Formula  Space group  Case  Method  Remark  Ionisation energy [eV]
V2O5  C2/m  (001) surface plane, terminated by O over V, from the bulk band edges  hybrid DFT (HSE06)  -  9.6
Zn2SnSiP4  I-4  (101) surface plane, terminated by P over Zn, from the bulk band edges  DFT (r2SCAN)  -  5.5
Zn2GeSiP4  I-4  (110) surface plane, terminated by ZnSiP2 over ZnGeP2, from the bulk band edges  DFT (r2SCAN)  -  5.6
BaSF  C2/m  (11-2) surface plane, terminated by F over BaS, from the bulk band edges  hybrid DFT (HSE06)  -  4.8
MgAs2  I4_122  (110) surface plane, terminated by half a layer of Mg over 2 As, from the bulk band edges  DFT (r2SCAN)  -  4.6
ScInS2  R-3m  (10-110) surface, ending in S over ScIn, from the bulk band edges  hybrid DFT (HSE06)  -  4.6
YMnAlO5  Pbam  (100) surface, ending in 2 O over Y, from the bulk band edges  r²SCAN+U  -  6.3
Rb4CdBr6  R-3c  (01-12) surface, ending in half a plane of Rb over Br, from the bulk band edges  r²SCAN+rVV10  -  5.0
alpha-KHoW2O8  -  (110) surface plane, terminated by O over 2 O, from the bulk band edges  hybrid DFT (HSE06)  4f levels left out  8.0
BaAg2MgV2O8  P-3  (10-10) surface plane, terminated by O (out of AgVO2) over AgVO (out of AgVO2) and O, from the bulk band edges  hybrid DFT (HSE06)  -  7.8
CoSnO3  R3c  (11-20) surface plane, terminated by O over O and O, from the bulk band edges  r²SCAN+U  -  7.1
CsOH·3H2O  P21/c  (100) surface, ending in 2 H over OH, from the bulk band edges  r²SCAN+rVV10  -  5.8